DFT results

## Au2Ag5PdIn2 (Pm)
SevenNet-l3i5 (machine-learned potential) results
energy of formation: -0.04 eV/atom

## TiSiC2 (P3m1), (11-20) surface, 6.5 Å film
GGA-PBE results
remark: doubtful: it includes the strain energy of another functional's geometry
surface energy: 1.94 J/m2

## zinc, (10-10) film, about 12 Å thick
DFT-LDA results
density of states within about 0.2 eV of the Fermi level: 0.284 states/eV per atom

## VCr (Pm-3m)
BLYP results
volume: 12.7 Å³/atom

## SrPbPI (R3m), sheet, 2 layers
rev-vdW-DF2 results
remark: doubtful
work function: 6.16 eV

## L12 Fe3Pd (111), 8.6 Å film
GGA-PBE results
work function: 4.69 eV

## Nb2CN (P-3m1), neutral N_i center, 36-atom cell, from the pure elements
GGA-PBEsol results
defect formation energy: 3.47 eV

## rocksalt calcium sulfide (110) (Fm-3m), 10.0 Å film
GGA-PBEsol results
surface energy: 1.03 J/m2

## Janus PtSSe (P3m1), sheet, 1 layer
PBE+D3(BJ) results
remark: doubtful
ionization energy: 6.32 eV

## Mg2SnSiN4 (I-4)
PET-MAD-S 1.6 (machine-learned potential) results
shear modulus (Hill average): 86.07 GPa
Young's modulus (Hill average): 216.9 GPa
elastic constant C11: 226.6 GPa
elastic constant C12: 98.45 GPa
elastic constant C13: 125.2 GPa
elastic constant C33: 203.7 GPa

## ordered In0.5Al1.5O3 (R3)
GGA-PBEsol results
density: 5.111 g/cm³
mean distance to the nearest neighbour: 1.898 Å
lattice constant a: 4.965 Å
lattice constant c: 13.32 Å
mean distance from Al to its 6 nearest neighbours: 1.936 Å

## BaCo2As2 (101) (I4/mmm), 11.0 Å film
r2SCAN+rVV10 results
remark: doubtful: it includes the strain energy of another functional's geometry
surface energy: 1.12 J/m2

## magnesium chloride (Pmma), sheet, 2 layers
DFT-LDA results
electron affinity: 3.69 eV

## Mo4SSeTe6, neutral Te vacancy (site 3 of 6) in a sheet, 24-atom cell
r2SCAN meta-GGA results
remark: doubtful
work function: 4.89 eV

## HfTaSe2Te2 (Pm)
DFT-LDA results
remark: doubtful: it includes the strain energy of another functional's geometry
energy of formation: -0.80 eV/atom

## α-zirconium, neutral N_i center, 36-atom cell, from the pure elements
GGA-PBE results
defect formation energy: -3.74 eV

## ordered Ga0.25Al0.75As (P2/m), neutral Al_Ga center, 32-atom cell
GGA-PBE results
mean outward shift of the defect site's first shell of neighbours: -0.027 Å
largest shift of a host atom: 0.045 Å

## Ga2Al2GeO8 (001) (C2/m), 7.6 Å film
MACE-MPA-0 (machine-learned potential) results
surface energy: 1.02 J/m2

## MoWO4 (Pc)
r2SCAN meta-GGA results
volume: 11.0 Å³/atom

## Pt2InAs (Pmn21), (100) surface, 3.7 Å film
DFT-LDA results
density of states within about 0.2 eV of the Fermi level: 0.636 states/eV per atom

## Ti4AlSi3 (I4/mmm), As_Si center (next to 2 Al, 2 Si and 8 Ti), 1 in 12
r2SCAN meta-GGA results
density of states within about 0.4 eV of the Fermi level: 0.573 states/eV per atom

## TaMoN2 (P63/mmc)
GGA-PBE results
bulk modulus: 339 GPa

## Ag3Rh (Pm-3m)
PET-OMat-S (machine-learned potential) results
energy of mixing from Rh and Ag in the Fm-3m structure: 207.1 meV/atom

## CrBr2Cl, sheet
GGA-PBEsol results
largest spin moment on one atom: 2.668 μB